crystal; space group; system; functional; remark; core-level O 1s binding-energy shift (relative to the same site in the perfect crystal) [eV]; core-level O 1s binding-energy shift (relative to the mean over O's sites in the perfect crystal) [eV]; initial-state part of the O 1s shift (relative to the same site in the perfect crystal) [eV]; final-state (screening) part of the O 1s shift (relative to the same site in the perfect crystal) [eV]
ordered Hf0.5Zr0.5O2; Pc, No. 7; Sc(Hf)-V(O) associate, polar orthorhombic phase, Hf and Zr in alternate (001) planes, charge -1, on the O site with 2 Hf at 2.13 to 2.25 Å and 2 Zr at 2.13 to 2.26 Å, atom: O with 1 Hf at 2.01 Å, 1 Zr at 2.12 Å and 1 Sc at 2.14 Å, 2.1 Å from the defect; r²SCAN ΔSCF; such values missed their lab check; -0.37; -0.59; -0.32; -0.05